Computed values

La-doped polar orthorhombic ZrO₂ (Pca2₁) with La on 6.25% of cation sites and charge-compensating vacancies on 1.56% of O sites, ε_biax = -2%, (111) film, one Zr₃₀La₂O₆₃ SQS, monodomain, axes: 1 long, 3 along P (P = 0 in fluorite) / GGA-PBEsol (remark: not checked against measurements) / elastic tensor component C11: 364 GPa / elastic tensor component C22: 360 GPa / elastic tensor component C33: 363 GPa / elastic tensor component C23: 131 GPa / elastic tensor component C13: 130 GPa / elastic tensor component C12: 156 GPa